DFT results

| compound | case | theory | remark | Y 3d BE shift referenced to the same crystallographic site in the pristine host [eV] | ΔEB(Y 3d) relative to the perfect-crystal Y site average [eV] |
|---|---|---|---|---|---|
| C-type O₃Y₂ | N substituting for O complexed with an O vacancy defect, charge +1, atom: Y with 1 N at 2.17 Å and 4 O at 2.18 to 2.31 Å, 2.2 Å from the defect | PBEsol ΔSCF on r²SCAN geometries | such values missed their lab check, which had only other elements | -0.40 | -0.43 |